compound, symmetry, system, method, remark, result
C8H18N2Se4, C2/m, -, SevenNet-0+D3(BJ) (machine-learned potential), doubtful: it relaxed to a cell whose proportions differ from the given one's by over 8%, volume 11 Å³/atom
SbTeSe3, P2_1/m, at 6 GPa, MS2, -, reflectance at 589 nm 58.76 %; refractive index at 589 nm 4.693; extinction coefficient at 589 nm 3.620; refractive index at 193 nm 1.063; extinction coefficient at 193 nm 1.837
SiSSe, P21/c, "+2% uniaxial strain along [001], other dimensions held", r2SCAN+D3(BJ), -, "median energy of the optical transitions 6.862 eV; energy relative to the unstrained cell 1.882 meV/atom; uniaxial stress, positive in tension 1.256 GPa"
Mn5Ir4, I4/mmm, at 3 GPa, HSE12s, not the ground state, density of states within about 0.2 eV of the Fermi level 0.566 states/eV per atom; spin polarisation near the Fermi level 15.12 %; largest spin moment on one atom 4.431 μB
TaSi3C4, Amm2, -, DFT (r2SCAN), -, volume 11 Å³/atom
C20H17ClN2O4, P1, at 4 GPa, HSE06+D3, doubtful, electron effective mass 4.02 m_e
HfIr3, Pm-3m, at 2 GPa, hybrid DFT (HSE06), -, elastic constant C44 246.8 GPa; Poisson's ratio (Hill average) 0.243; longitudinal speed of sound in a polycrystal 5.284 km/s; transverse speed of sound in a polycrystal 3.078 km/s; elastic Debye temperature 411.4 K
Zr3AlC, Pm-3m, +0.5% (001) biaxial strain, DFT (r2SCAN), -, volume 19 Å³/atom
AgMnSnSe4, Imma, -, WC, -, calculated band gap 0.0 eV
ErAgTe2, P-421m, -, hybrid DFT (HSE06), -, volume 30 Å³/atom
Ge2H6O2Se, Cmcm, -, r2SCAN+D3(BJ)-ATM, doubtful, electron effective mass 0.88 m_e
NiFe8Pt3, P2/m, -, DFT (PBEsol), -, magnetic moment 1.9 μB/atom
NaTbS2, R-3m, -, DFT (PBEsol), -, formation energy -1.9 eV/atom
Nb2SSe3, P3m1, -, LDA (VWN), -, density of states within about 0.2 eV of the Fermi level 0.962 states/eV per atom
V2SnPt2S10, Cm, constrained to the V2SnPt2Se10 lattice, HSE06+D3(BJ), -, magnetic moment 0.1 μB/atom
BiSbSe2Te, P3m1, -, DFT-LDA, -, electron effective mass 0.26 m_e
BaCoZnAl, R3m, +3% (11-20) biaxial strain, CHGNet 0.3.0 (machine-learned potential), -, volume 24 Å³/atom
Au2ZnSiSe4, Pmn2_1, "-3% [001] uniaxial strain, lateral dimensions fixed", hybrid DFT (HSE06), -, calculated smallest direct gap 1.810 eV
Nb2WVO8, Cmmm, -, DFT (r2SCAN), not the ground state, formation energy -2.6 eV/atom
WTiSiC3, P3m1, -, DFT (r2SCAN), -, elastic constant C33 406.6 GPa; elastic constant C44 16.45 GPa; Poisson's ratio (Hill average) 0.382
GaAlSTeSe, P1, ordered P1 structure with 36% unlike-atom pairs, DFT (PBEsol), -, energy relative to the P1 order with 71% unlike pairs -0.102 meV/atom
Nb6PdGa, P3, -, DFT (r2SCAN), -, density 8.860 g/cm³; mean distance to the nearest neighbour 2.636 Å; lattice constant a 7.301 Å; lattice constant c 8.935 Å
Sn2GeTe6, R-3, -, DFT-LDA, doubtful: it includes the strain energy of another functional's geometry, formation energy -0.1 eV/atom
MgCd3S2Se2, R3m, +3% biaxial strain in the (0001) plane, TPSSh, -, calculated smallest direct gap 1.126 eV